[DFT-HSE06] Mo in place of Ni at the interface of NiGe(001) on Ge(001), 1.03×10¹⁴ per cm² (remark: the contact is strongly strained; an idealized interface; the same calculation in r2SCAN failed its lab check): segregation energy from bulk NiGe = -0.74 eV
[DFT-r2SCAN] F as an interstitial at the interface of Si0.75Ge0.25 on Si(110), 1.19×10¹⁴ per cm² (remark: the alloy is an ordered stand-in): interface segregation energy E_seg with respect to bulk Si = -0.04 eV, segregation energy from bulk Si0.75Ge0.25 = 0.00 eV, partition energy in Si0.75Ge0.25 relative to Si = -0.03 eV